CdZn2Se3 [Cc], (33-1) surface, ending in CdZn2Se3 over CdZn2Se3, from the bulk band edges
functional: DFT-HSE06
ionization potential: 6.2 eV

CaCu2O4 [I41/a], (1 0 1) surface, top layer a half layer of Cu, then Ca, from the bulk band edges
functional: DFT-HSE06
ionization potential: 6.2 eV

YSc3O6 [Ia-3], (1 1 0) surface, top layer O, then ScO, O and 2 Y, from the bulk band edges
functional: DFT-r2SCAN
ionization potential: 5.2 eV

Cu2SiSeS2 [Imm2], (1 0 0) surface, top layer Cu2SiSeS2, then Cu2SiSeS2, from the bulk band edges
functional: DFT-r2SCAN
ionization potential: 5.0 eV

Mg3Sb2 [P-3m1], (01-11) surface, top layer Sb, then Mg, from the bulk band edges
functional: DFT-HSE06
ionization potential: 5.2 eV
experiment: Mg3Sb2 (P-3m1): ionisation energy 3.8 eV (photoemission threshold)

beta-HfMo2O8, (1 1 -1) surface, top layer 2 O, then O, from the bulk band edges
functional: DFT-r2SCAN
ionization potential: 8.6 eV

chalcopyrite In0.5Al0.5As, (1 0 1) surface, top layer a half layer of As, then In, from the bulk band edges
functional: DFT-HSE06
ionization potential: 5.2 eV

Sr5In2P6 [Pbam], (0 1 0) surface, top layer a half layer of Sr, then Sr and P, from the bulk band edges
functional: DFT-HSE06
ionization potential: 2.7 eV

MgCl2·H2O [Pnma], (0 0 1) surface, top layer H, then O, from the bulk band edges
functional: DFT-HSE06
ionization potential: 7.6 eV

SmCuS2 [P21/c], (1 0 2) surface, top layer Cu, then Sm, from the bulk band edges
functional: DFT-HSE06
remark: 4f levels left out
ionization potential: 5.2 eV

rhombohedral K2Sn2O3, (01-12) surface, top layer Sn2O2, then K2O, from the bulk band edges
functional: DFT-HSE06
ionization potential: 3.7 eV

LuCuS2 [P3m1], (20-21) surface, top layer S, then Cu, from the bulk band edges
functional: DFT-r2SCAN
ionization potential: 5.5 eV